First-principles data

Formula & Space group & Case & Method & Remark & Substitution energy [eV] \\
\hline
trigonal PtAs & P-3m1 & Cu_Pt, 1 in 18 & TM & doubtful: it includes the strain energy of another functional's geometry & 1.04 \\
orthorhombic Sc5Si2Sb & Fmmm & Hf_Sc (9-fold site), 1 in 20 & r²SCAN+D3(BJ)-ATM & doubtful: it includes the strain energy of another functional's geometry & 0.39 \\
orthorhombic Sr2SnSe4 & Ama2 & Bi_Se (4-fold site), 1 in 16 & r²SCAN+D3(BJ)-ATM & - & 2.85 \\
hexagonal Hf4ZnInN2 & P-6m2 & Al_Zn, 1 in 4 & MACE-MPA-0 (machine-learned potential) & - & -0.24 \\
monoclinic Sc2Ga3AlN6 & C2/m & C_N (next to 2 Al, 1 Ga and 3 Sc), 1 in 18 & r²SCAN+SOC & - & 4.02 \\
monoclinic SrPt4As6 & C2/c & Sn_As (site 2 of 3), 1 in 24 & N12 & doubtful: it includes the strain energy of another functional's geometry & 0.99 \\
orthorhombic Ba2Ir3AgSn4 & C222 & Bi_Sn (site 1 of 3), 1 in 12 & r²SCAN+SOC & doubtful: it includes the strain energy of another functional's geometry & 0.58 \\
triclinic SnPt3S5Te3 & P1 & P_Te (site 3 of 3), 1 in 6 & MACE-MPA-0 (machine-learned potential) & doubtful: it includes the strain energy of another functional's geometry & 0.39 \\